Crystal & Symmetry & Theory & Minimum site-exchange energy of two unlike atoms [eV] \\
\hline
Cu$_2$CdSiS$_4$ & Pmn2$_1$ & r2SCAN meta-GGA & 0.43 \\
Mn$_{14}$FeGa & Cmmm & r2SCAN meta-GGA & -0.22 \\
thiospinel CoRh$_2$S$_4$ & Fd$\bar{3}$m & r2SCAN meta-GGA & 0.91 \\
Fe$_6$AlSi & P4/mmm & r2SCAN meta-GGA & 0.08 \\